First-principles data

r²SCAN gives titanium disilicide (Fddd, no. 70) (C54 structure, axes b < a < c, in compression along [010], other stresses relaxed) (remark: past the first instability in r2SCAN) a volumetric strain (expansion positive) under 14% compressive strain of -7.6 %, a volumetric strain (expansion positive) under 14.6% compressive strain of -7.3 %, a volumetric strain (expansion positive) under 15.3% compressive strain of -7.1 %, a volumetric strain (expansion positive) under 15.6% compressive strain of -6.9 % and a volumetric strain (expansion positive) under 16% compressive strain of -6.4 %.
HSE06-D3//r2SCAN+rVV10 predicts that 1,3-dimethylimidazol-2-ylidene adsorbed on 4H-SiC(0001), with one OH on each top Si atom (intact molecule, surface coverage 1.02 nm^-2) (remark: not checked against measurements; an idealized termination; at best metastable, as a reacted form is lower in r2SCAN+rVV10) has an adsorption energy, defined as E(adsorbate/surface) − E(surface) − E(free adsorbate) of -0.73 eV.
scalar-relativistic CCSD(T) predicts that an isolated neutral Ti–Ag atom pair (zero of energy at infinitely separated atoms, lowest electronic state obtained) (remark: not checked against measurements) has an E_int at R = 0.3 Å of 6954.2 eV, an E_int at R = 0.35 Å of 4670.4 eV, an E_int at R = 0.4 Å of 3268.7 eV, an E_int at R = 0.45 Å of 2357.8 eV, an E_int at R = 0.5 Å of 1746.4 eV and an E_int at R = 0.6 Å of 995.9 eV.
DD-PBE0 gives a-InGaZnO4 (cooled at 270 K/ps) with interstitial H (number of atoms: 168, sample index: 2, Fermi level: CBM, reference: ½H2) (remark: a learned potential made the glass; not checked against measurements) an E_f at the most stable site (q = +1) of -0.72 eV and a formation energy E_f at the most favorable site for charge -1, with the -1 state restricted to the hydride of 0.11 eV.